Simulation summary

According to rVV10, a sheet of Cl4GaOTa in C2, No. 5 (N = 2 layers) has a hole effective mass (harmonic mean over directions) of 0.670 mₑ.

At the GGA-PBEsol level, Zr3HfTi2Pd6 in Cmmm shows a volume per atom of 17.1 Å³ per atom.

According to SCAN, Cd incorporated on the Ga sublattice in AgAl5Ga in P4/mmm, No. 123 (1 out of 4) has a density of states within about 0.4 eV of the Fermi energy of 0.382 states/eV per atom.

At the r²SCAN level, AlBCu2Se4(100) in I-4, No. 82 (film 8.1 angstroms in thickness) (remark: doubtful: the cells may differ in a second way, such as a distortion that only some of them made, so their differences needn't come from the stated change) shows a γ_surf of 0.87 J m⁻².

According to r²SCAN, Mg incorporated on the Ag sublattice (next to 6 Al and 3 Y) in AgAlY in P31m, No. 157 (1 out of 9) has a density of states within about 0.4 eV of the Fermi energy of 0.530 states/eV per atom.

According to GGA-PBEsol, a (100) film of Ti2MoAl3 (about 8 Å thick (on the ordered crystal's own axes), with Ge for the outermost Al) has a workfunction of 3.73 eV.

At the GGA-PBEsol level, Pd5Sn(10-10) in R32, No. 155 (film 6.9 angstroms in thickness) shows a γ_surf of 1.78 J m⁻².

At the PET-OMat-S (machine-learned potential) level, the (311) surface of Sc3Ga in Pm-3m (7.8 Å film) shows a γ_surf of 1.19 J m⁻².

According to rVV10, Si substituting for N in r-BN in R3m (1 in 32) has a net spin magnetisation per cell of 1 Bohr magnetons and a largest atomic spin magnetic moment of 0.175 Bohr magnetons.

According to r²SCAN, a neutral vacancy on the Nb sublattice in Mo3Nb in P4/mmm, No. 123 (periodic cell with 32 atoms) has a mean outward NN displacement Δr around the defect of -0.041 Å and a largest displacement of a host atom of 0.042 Å.

At the SCAN+rVV10 level, Mo4SSeTe14W4 in P1, No. 1 (remark: doubtful: it includes the strain energy of another functional's geometry) shows a formation energy of -0.20 eV atom⁻¹.

According to GGA-PBEsol, Co3MoSi5(11-20) in P3m1, No. 156 (film 5.7 angstroms in thickness) has a density of states within about 0.2 eV of the Fermi energy of 0.593 states/eV per atom.